First-principles data

r2SCAN+rVV10 gives monoclinic (P21/c) Hf0.5Zr0.5O2 where Y occupies 6.25% of the cation sites and H occupies 3.12% of the anion sites (0 GPa, Hf15Zr15Y2O62H2 quasirandom supercell, single configuration) (remark: not checked against measurements) a shortest lattice parameter of the pseudocubic cell of 5.134 Å, a length of the middle pseudocubic axis of 5.203 Å and a long-axis lattice parameter of the pseudocubic cell of 5.305 Å.
HSE06 on r2SCAN geometries gives an O atom (bonded to 4 In at 2.15 to 2.25 Å) in amorphous In-Zn mixed oxide with a molar In-to-Zn ratio of 5:1 (quenched sample no. 6, free of defects) (remark: such values missed their lab check; a learned potential made the glass) a ¹⁷O quadrupolar coupling constant C_Q of -1.73 MHz.
HSE06-D3(BJ)//r2SCAN+rVV10 with a ωB97M-V cluster correction predicts that the reaction O-H* + AlBr3 → O-AlBr2* + HBr (first ligand exchange) on α-cristobalite SiO2(101) with 4.9 single silanols per nm² (1.63 nm² cell) (remark: r2SCAN+rVV10 missed its lab check on barriers; a lower path may exist) has an activation energy, taken as the largest minimum-to-saddle rise of 0.69 eV, a transition-state energy relative to the separated reactants of -1.11 eV and a reverse barrier, largest rise from a minimum to a saddle of 0.60 eV.
HSE06 gives a Ge dopant on a Ga site (GeGa) in tetragonal ordered Ga0.5Al0.5Sb (No. 115) (alloy with ordered site occupancies) (remark: not converged with the cell's size; spin-orbit coupling matters here, and is left out; this method missed its lab check) a (+1/0) level relative to the valence band maximum of 1.06 eV and a (+1/0) level's depth below the conduction band minimum of 0.03 eV.
HISS predicts that a H interstitial neighboring a Mg dopant on a Hf site (H_i–Mg_Hf) in ordered Hf0.5Zr0.5O2 (No. 7) (total magnetic moment 1 μB for q = +2 and 0 μB for q = +1, metastable configuration at q = +1) (remark: such values missed their lab check) has an emission FWHM at 0 K for electron capture in charge state +2 of 0.57 eV.
LAK with a full core hole on r2SCAN geometries predicts that the mean spectrum of 8 random O atoms in amorphous In-Ga mixed oxide with a molar In-to-Ga ratio of 2:1 (quenched sample no. 6, free of defects, convolved with a 1 eV broadening function, energies calibrated on the observed peak of ZnO) (remark: not checked against measurements; a learned potential made the glass) has an O K-edge absorption intensity at the top of peak 1 of 2 (as a cross section) of 0.96 Mb and an O K-edge absorption cross section at the 2nd of 2 peaks of 0.72 Mb.
ωB97M-V//ωB97X-D3(BJ) predicts that the gas-phase insertion reaction of SiCl2 with RuCl4 giving Ru(SiCl3)Cl3 (remark: this method missed its lab check on transition metals' reaction enthalpies; a ground state's spin is unsure) has a molar reaction enthalpy Δ_rH at T = 298 K of -273.1 kJ/mol, a Δ_rG(100 °C, 1 bar) of -205.9 kJ/mol, a Δ_rG(200 °C, 1 bar) of -187.3 kJ/mol, a Δ_rG(300 °C, 1 bar) of -168.9 kJ/mol and a Δ_rG(400 °C, 1 bar) of -150.5 kJ/mol.
HSE06 predicts that a missing O atom neighboring a S dopant on an O site (VO–SO) in β-Ga2O3 (O sites: CN = 3 to Ga, d_avg = 1.91 Å, and CN = 3 to Ga, d_avg = 1.87 Å, M = 1 μB (q = +1), 0 μB (q = 0), metastable at q = +1) (remark: one charge is never the lowest (negative U); the host also self-traps holes; such values missed their lab check) has an emission linewidth at 0 K for hole capture by the 0 charge state of 0.47 eV.
rev-vdW-DF2 predicts that an ordered monolayer of the alcohol C4H10O (R-OH → RO* + H*, R = butyl, H* on a surface anion) on clean (001) surface of monoclinic ZrO2 (remark: this kind of calculation missed its lab check) has a grafting density that minimizes the energy per molecule (candidates 2.48 and 3.73) of 2.48 molecules/nm².
HSE06 predicts that Sn on Hf's site next to W on Hf's site in monoclinic HfO2 (P21/c) (charge -1, spin 1/2, about C1 symmetry, nucleus: O with 2 Hf at 2.01 to 2.10 Å and 1 Sn at 2.06 Å, 4.61 Å from the atom with the most spin) (remark: this charge is never the stable one; may be spin-contaminated) has a ¹⁷O hyperfine coupling (A_xx + A_yy + A_zz)/3 of 53.0 MHz, an anisotropic ¹⁷O hyperfine coupling constant b (A∥ = a + 2b) of 8.30 MHz, a nuclear quadrupole coupling constant of ¹⁷O of -2.00 MHz, an electric field gradient asymmetry parameter of 0.59, a net unpaired spin inside the atomic Voronoi polyhedron of -0.051 electrons and a s-orbital spin population in the atom's PAW sphere of -0.006 electrons.
PBEsol on r2SCAN+rVV10 geometries gives an MFM capacitor at V = 0 (film: Pca21 ZrO2 (001), both electrodes: Mo (110)) (8 cation planes thick, bcc Mo strained to fit the film, abrupt single-domain model, polarization counted from cubic fluorite, with 1/2 H added for each outermost cation at its top interface, polarized toward the top interface) (remark: not checked against measurements) an E_z in the film (+z along the out-of-plane polarization) of -0.4 MV/cm.
harmonic transition-state theory on optB88-vdW//rev-vdW-DF2 predicts that the reaction Ru(acac)2(CO)2* + O* → Ru(acac)(CO)2* + CH3C(O)2CHC(CH3)O* on Ru(10-15) precovered with 5.9 O per nm² (1.69 nm² cell, acac: acetylacetonate) (remark: the same calculation in rev-vdW-DF2 missed its lab check on clean surfaces' barriers; the layer rearranges into a higher form than its reference, and a lower one may exist; the barrier may be too high, as the path starts above the reactants' lowest state; the saddle has no imaginary mode on a rigid slab; the search may have missed a lower arrangement of the layer; DFT didn't follow the whole path; may be too fast, as any rise to the separated fragments isn't counted) has a lg(k_f/s⁻¹) at 200 °C, site-normalised, unit coverages of -11.2, a lg(k_f/s⁻¹) at 300 °C, site-normalised, unit coverages of -7.2 and a lg(k_f/s⁻¹) at 400 °C, site-normalised, unit coverages of -4.3.
harmonic transition-state theory on optB88-vdW//rev-vdW-DF2 predicts that the SiI2CH3* → CH3* + SiI2* step on the ScSi(010) slab with Sc and Si in its terminating layer (bulk axis order c < a < b) (remark: the same calculation in rev-vdW-DF2 missed its lab check on barriers; only an estimate, as no saddle converged; a reactant or product has no intact minimum; further bonds break past the saddle) has a log10(k_f/s⁻¹) at 200 °C of 8.9, a log10(k_f/s⁻¹) at 300 °C of 9.6 and a log10(k_f/s⁻¹) at 400 °C of 10.1.
r2SCAN on r2SCAN+rVV10 geometries gives Mg in place of Ti at the 180° domain wall on (100) in tetragonal BaTiO3 (with a and b clamped to SrTiO3, charge -2, defect at (0.5, 0.5, 0.5) of the non-polar parent's cell, one defect per 65 Å² of wall, wall moving held flat) (remark: not checked against measurements) a domain-wall motion barrier without the defect, for the same wall area of 0.337 eV.
ωB97X-D3(BJ) gives the gas-phase oxidative addition of H2O to MoI4 to form MoH(OH)I4 a net atomic charge of Mo in the product from Hirshfeld population analysis of 0.48 e.
harmonic transition-state theory on r2SCAN+rVV10//rev-vdW-DF2 predicts that the reaction NiCp(NO)* → Ni(NO)* + (Cp)* on Al/Ni-terminated NiAl(110) precovered with 12.8 Al per nm² (0.94 nm² cell) (remark: the same calculation in rev-vdW-DF2 missed its lab check on clean surfaces' barriers; the surface itself rearranges; may be too fast, as any rise to the separated fragments isn't counted) has a log10(k_f/s⁻¹) at 200 °C of 12.5, a log10(k_f/s⁻¹) at 300 °C of 12.5, a log10(k_f/s⁻¹) at 400 °C of 12.6 and a log10 of the reactive sticking probability at 300 °C of 0.0.
LAK on r2SCAN geometries predicts that an O atom (bonded to 3 In and 1 Zn; 2.62 Å from the defect) at interstitial H (charge -1; as H on metal; nearest metals Zn at 1.9 Å, In at 1.9 Å, In at 2.1 Å, In at 3.1 Å and In at 3.2 Å) in amorphous In-Ga-Zn-O (In:Ga:Zn = 3:1:1) (remark: such values missed their lab check; a learned potential made the glass; usually not the lowest form at this charge; includes a lasting rearrangement of the glass) has a ¹⁷O quadrupolar coupling constant C_Q of 3.02 MHz.
r2SCAN+rVV10 predicts that a zero-bias junction of FE Hf0.5Zr0.5O2(001) (Pca2_1) with N-terminated TiN(111) on both sides (8 cation planes thick, ordered alloy, rock-salt TiN strained to fit the film, abrupt single-domain model, polarization counted from cubic fluorite, with 1/2 O added and 1/2 H added for each outermost cation at its top interface, polarized away from the top interface, at the interface that the polarization points toward) (remark: not checked against measurements; an electrode reconstructed; the film reconstructed here) has an areal number density of film Hf to electrode Ti contacts of 11.4 per nm², a shortest distance from a film hafnium atom to an electrode titanium atom of 3.26 Å and an average Hf–Ti contact length (Hf in the film, Ti in the electrode) of 3.56 Å.
binary-encounter-Bethe (BEB) theory on G0W0 levels//ωB97X-D3(BJ) gives gaseous Hf(NMe2)2(NEtMe) (name: bis(dimethylamido)(ethylmethylamido)hafnium) (remark: not checked against measurements) a σ_ion (total, electron impact, 8 eV) of 0.896 Å², a σ_ion (total, electron impact, 10 eV) of 2.40 Å², a σ_ion (total, electron impact, 12 eV) of 4.14 Å², a σ_ion (total, electron impact, 15 eV) of 7.63 Å², a σ_ion (total, electron impact, 20 eV) of 15.2 Å² and a σ_ion (total, electron impact, 30 eV) of 25.7 Å².
r2SCAN predicts that a P dopant on a Si site neighboring a C-on-Si antisite defect (PSi–CSi) in 3C-SiC (3C polytype, charge +1, Cs symmetry, local vibrational mode: the 4th highest of 6, mostly of atoms other than the defect's C and P, in a phonon gap) (remark: its lab check passed, but had no case like this) has a harmonic frequency ω of 705 cm-1 and a harmonic frequency with ¹³C replacing one ¹²C atom 1.84 Å from the defect's P of 692 cm-1.
HSE06 gives monoclinic ZrO2 (P21/c) alloyed with Mg and Mo at 6.25% and 6.25% of the metal sites, respectively (0 GPa, Zr28Mg2Mo2O64 quasirandom supercell, single configuration) an orientationally averaged static dielectric constant, clamped cell of 21.4, a smallest principal component of the clamped static dielectric tensor of 16.9, a second-largest principal static permittivity at constant strain of 22.8 and a highest principal component of the static clamped-strain permittivity of 24.5.
PBEsol ΔSCF on HSE06 geometries predicts that an N atom (bonded to 3 Ga at 1.84 to 1.87 Å; 2.0 Å from the defect's centre; 4.2 Å into the GaN from the interface at the Ga face (0001) of GaN) at a Ga vacancy (charge +2; spin moment 1 μB; 3.4 Å into the GaN from the interface at the Ga face (0001) of GaN) in a stack of Al2O3/GaN(0001) (remark: atoms' shifts narrowly missed their lab check; one small model of the interface; the glass has partly ordered; includes a wider rearrangement of the stack; atoms move off their sites; not converged with the cell's size) has a N 1s binding-energy shift excluding final-state screening, vs. the same atom with no defect of -1.02 eV.
r2SCAN predicts that a Zn atom (bonded to 4 O; 3.66 Å from the defect) (the lower in coupling of 2 such) at interstitial H (charge +1; as a hydroxyl; nearest metals Zn at 2.3 Å, Zn at 2.4 Å, Zn at 2.5 Å, Zn at 2.8 Å and In at 3.3 Å) in amorphous In-Zn mixed oxide with a molar In-to-Zn ratio of 1:3 (remark: such values missed their lab check; a learned potential made the glass; includes a lasting rearrangement of the glass) has a QCC C_Q for Zn-67 of -26.6 MHz and a quadrupolar asymmetry parameter η_Q of 0.40.
rev-vdW-DF2 gives the surface dissociation step Si3H8* + * → SiH3SiHSiH3* + H* on Si/Ti-terminated Ti5Si3(0001) (remark: this method missed its lab check; the program warned about an electronic state; it probably has a faster way to split) a forward barrier E_a,fwd, referenced to the adsorbed reactant of 0.27 eV and a transition-state energy relative to the gas-phase reactant of -2.37 eV.
PBE0-D3(BJ)//ωB97X-D3(BJ) gives the exit-channel complex of the gas-phase WBr5 + Al(CH3)3 → W(CH3)Br4 + Al(CH3)2Br ligand exchange (calculated as a doublet) (remark: not checked against measurements; strong spin-orbit coupling is left out) a ΔH(298 K) relative to separated reactants of -146.6 kJ/mol.
r2SCAN-D4/SMD//B3LYP-D4 with 12 explicit outer waters predicts that the aqueous half-reaction [WO2Cl(OH)(H2O)2] + H⁺ + e⁻ ⇌ [WOCl(OH)2(H2O)2] (remark: the method's mean absolute error on like measurements is 0.30 V) has a standard reduction potential E° versus the standard hydrogen electrode of -0.59 V.
RPBE ΔSCF on r2SCAN+rVV10 geometries gives an N atom (bonded to N, and to Ta of the surface) of intact adsorbed N2 on bare, distorted (100) surface of cubic TaN (adsorbed at a surface density of 0.65 × 10¹⁴ per cm²) (remark: not checked against measurements; the thin slab distorts; the surface is metastable, as it has a lower form; the slab is probably too thin, so it may be 0.4 eV off) a N 1s XPS BE shift (ref. N bonded to N in N2 gas, adsorbate-free surface WF added) of -8.55 eV.
r2SCAN-D4/SMD//B3LYP-D4 gives the aqueous cleavage of the Si-N bond of Si(NHSiH3)2(NH2)-NH2 (a cluster model of silicon nitride) by F⁻ with NH4⁺ (3 further explicit waters, etchant at 1 mol/L, its parts already together, an alternative to the lowest path found, associative path) (remark: this method missed its lab check; ωB97M-V's Si-N barriers are far below those from measured etch rates) a ΔG‡ at 25 °C (maximum rise in G from the reactants or any prior minimum) of 43.0 kJ/mol.
PBEsol ΔSCF on HSE06 geometries predicts that a Hf atom (bonded to 2 H at 1.88 to 1.92 Å and 5 O at 2.01 to 2.33 Å; bonded to the added H; 1.4 Å into the amorphous HfO2 from the interface) at an O vacancy with added 2 H (charge -2; 1.1 Å into the amorphous HfO2 from the interface) in a stack of amorphous SiO2 capped with amorphous HfO2 (remark: atoms' shifts narrowly missed their lab check; one small model of the interface; the frozen core made Hf's shifts 21% too large in test molecules) has an E_B − ⟨E_B⟩ for Hf 4f (average taken inside the amorphous HfO2 without the defect) of -1.54 eV, a ΔE_init(Hf 4f) relative to the mean binding energy inside defect-free a-HfO2 of -1.29 eV and a core-hole screening part of the hafnium 4f XPS peak shift from the mean position inside the defect-free amorphous HfO2 layer of -0.25 eV.
r2SCAN on HSE06 geometries predicts that a Ni dopant on a Ti site (NiTi) in rutile TiO2 (charge +2, spin 1, about Cs symmetry, nucleus: O with 1 Ni at 1.86 Å and 2 Ti at 2.20 to 2.22 Å, with the most spin, mean of 2 alike) (remark: a lower, rearranged state exists; the ground state is unsure; in a test radical the isotropic part was over 25% off the all-electron value) has a ¹⁷O hyperfine coupling (A_xx + A_yy + A_zz)/3 of -49.2 MHz and an anisotropic ¹⁷O hyperfine coupling constant b (A∥ = a + 2b) of -59.0 MHz.
RPBE//rev-vdW-DF2 predicts that the reaction Ru(acac)3* → Ru(acac)2* + acac* on Al-terminated RuAl(100) precovered with 1.9 CH3CH(CH2)CH3 per nm² (1.61 nm² cell, acac: acetylacetonate) (remark: a lower path may have been missed; no saddle, and the path may rise further) has a barrier along the proposed path, relative to the adsorbed reactant of 0.64 eV.
r2SCAN gives a Ga atom (bonded to 5 O; to 4 O without the defect; 2.50 Å from the defect) at an O vacancy (charge +2; the missing O was bonded to 3 In and 1 Ga; nearest metals In at 2.4 Å, In at 2.5 Å, In at 2.5 Å, Ga at 2.5 Å and Ga at 3.2 Å) in amorphous In-Ga-Zn-O (In:Ga:Zn = 1:4:1) (remark: not checked against measurements; a learned potential made the glass; includes a lasting rearrangement of the glass; without the cell's charged background, about 0.2 eV higher per unit of positive charge; with the core hole its sign may differ) an initial-state ΔBE(Ga 1s) vs. the Ga mean in the defect-free film of 0.38 eV and a defect-induced initial-state shift in the Ga 1s binding energy of the same atom of 0.08 eV.